Compound	Space group	System	Theory	Remark	Result	experiment
Bi3TaO7	C2221	neutral O vacancy defect	DFT-r2SCAN	-	change in total cell magnetization due to one vacancy 0.00 μ_B	-
Fe2MnAl	I4/mmm	-	DFT-r2SCAN	-	formation energy from the elements -0.10 eV per atom	-
PbBi2Po2S2	R-3m	-	r2SCAN+rVV10	-	B_0 38 GPa	-
Zr3Ta2C5	R-3m	-	r2SCAN+rVV10	-	B_0 277 GPa	-
UHf4N5	R-3m	-	DFT-r2SCAN	-	elastic shear modulus 159 GPa; modulus of elasticity 395 GPa	-
KTa2Nb2O6	P4/mmm	-	DFT-r2SCAN	-	mean atomic volume 12.8 Å3/atom	-
Lu2O2(O2)	C2/m	-	G₀W₀@r2SCAN, before the exciton	-	calculated fundamental gap from G0W0 without electron–hole interaction 6.43 eV	-
TiRe	Pm-3m	-	DFT-r2SCAN	-	volumetric mass density 13.00 g/cc; E_hull (compound itself excluded from the hull) 49 meV/atom; cohesive energy (E_coh) 6.54 eV per atom; N(E_F) 0.71 per eV per atom	-
Sr2Ca2As2O	I4/mmm	-	DFT-HSE06	-	calculated band gap 1.75 eV	-
SbSe2	C2/m	-	r2SCAN+D4	-	magnetic moment per atom 0.00 μB/atom	-
NdPdP	P63/mmc	S interstitial	DFT-r2SCAN	with the framework broken	binding energy of a single interstitial S atom 0.18 eV	-
Zr2CuSb3	P-4m2	-	r2SCAN+rVV10	with most of the surface rearranged	degree of elongation of the equilibrium particle shape 1; flatness of the Wulff polyhedron 1.25; area fraction of the dominant facet family in the Wulff shape 35 %; area-averaged γ of the equilibrium crystal shape (ECS) 1.12 J/m2; energy of formation of a 5 nm nanocrystal -0.348 eV per atom; Wulff crystal sphericity 0.92	-
ordered Cd0.5Zn0.5SnAs2	I-4	(1 1 0) slab	DFT-r2SCAN	-	E_surf 0.61 J/m2	-
Nb7RhGa24	P4/mmm	(1 1 1) slab	DFT-r2SCAN	-	E_surf 1.11 J/m2	-
antifluorite Be2C	-	-	DFT-r2SCAN	-	formation energy from the elements -0.29 eV per atom	formation enthalpy -28 kcal/mol (cubic)
Hf2V3Co	R-3m	(10-17) slab, no spin	DFT-r2SCAN	-	E_surf 2.84 J/m2	-
orthorhombic ZnSiN2	Pna21	-	DD-RSH-CAM	-	calculated E_g (DD-RSH-CAM) 5.61 eV	-
RuAsTe	P21/c	-	the study of doping limits (r2SCAN+rVV10, against HSE06's band edges)	-	lowest Fermi level attainable by p-type doping, referenced to the VBM 0.04 eV; n-type dopability limit below the conduction-band minimum (CBM) 0.17 eV	-
Sr16Ge7RuO32	P1	-	r2SCANh	-	mean atomic volume 14.9 Å3/atom	-
Rb4SrI6	R-3c	-	r2SCAN+rVV10	-	B_0 12 GPa	-
K2BaNb2O7	I4/mmm	-	r2SCAN+rVV10	-	volumetric mass density 4.87 g/cc; E_hull (compound itself excluded from the hull) -27 meV/atom; cohesive energy (E_coh) 6.04 eV per atom	-
Tl2Ti2O7	Fd-3m	(1 0 0) slab	DFT-r2SCAN	perhaps lowered by a distortion	E_surf 0.81 J/m2	-
Cu2ZnSiTe2S2	C2	(1 1 -1) slab	DFT-r2SCAN	-	E_surf 0.31 J/m2	-
DyMgCo	Cmcm	-	DFT-r2SCAN	4f moments left out	magnetic moment per atom 0.00 μB/atom	-